Simulation summary

Crystal & Symmetry & System & Theory & Result \\
\hline
CoF3 & Cmmm & transition: Néel & r2SCAN+U fit to orders, mean field & molecular-field Néel point (fit to ordered spin states) 888 K \\
RbBF4 & F-43m & - & DFT-PBE & density 2.62 g/cc; energy above the convex hull of competing phases 28 meV atom⁻¹; crystal binding energy relative to isolated atoms 4.94 eV/atom \\